rhombohedral PdCoO2 (0001)/cubic RuSi (100) interface
functional: r²SCAN+rVV10 with HSE06 band edges
remark: this method failed a lab check: a barrier's change between two metals on one substrate
n-type Schottky barrier height: 0.419 eV
p-type Schottky barrier height: 0.277 eV

hexagonal YGa2 (10-11)/tetragonal MgAs4 (101) interface
functional: r²SCAN+rVV10 with HSE06 band edges
remark: this method failed a lab check: a barrier's change between two metals on one substrate
n-type Schottky barrier height: 0.659 eV
p-type Schottky barrier height: 0.744 eV

tetragonal RuO2 (101)/cubic Li2O (111) interface
functional: r²SCAN+rVV10 with HSE06 band edges
remark: this method failed a lab check: a barrier's change between two metals on one substrate
n-type Schottky barrier height: 5.58 eV
p-type Schottky barrier height: 1.08 eV

cubic ZrN (100)/orthorhombic K2PtS2 (013) interface, fit 2
functional: r²SCAN+rVV10 with HSE06 band edges
remark: this method failed a lab check: a barrier's change between two metals on one substrate
n-type Schottky barrier height: 0.434 eV
p-type Schottky barrier height: 1.97 eV

Fm-3m Al(110) on C2/c CaGa4O7(110)
functional: r²SCAN+rVV10 with HSE06 band edges
remark: this method failed a lab check: a barrier's change between two metals on one substrate
n-type Schottky barrier height: 0.258 eV
p-type Schottky barrier height: 4.23 eV

cubic Ca (100)/cubic C (100) interface
functional: r²SCAN+rVV10 with HSE06 band edges
remark: this method failed a lab check: a barrier's change between two metals on one substrate
n-type Schottky barrier height: 4.06 eV
p-type Schottky barrier height: 1.24 eV

NbSe2/WSSe monolayer (Se side down) junction
functional: r²SCAN+rVV10 with HSE06 band edges
remark: this method failed a lab check: a barrier's change between two contacts, against spectra
n-type Schottky barrier height: 1.95 eV
p-type Schottky barrier height: -0.0156 eV

interface between Fe (110) and rutile-structured GeO2 (100)
functional: r²SCAN+rVV10 with HSE06 band edges
n-type Schottky barrier height: 0.438 eV